First-principles data

Compound & Symmetry & Theory & Remark & Maximum zone-center phonon frequency (no LO-TO splitting) [cm-1] \\
\hline
Na$_{2}$TlNbO$_{4}$ & I$\bar{4}$2m & MACE-MPA-0+D3(BJ) (machine-learned potential) & without LO-TO splitting & 750 \\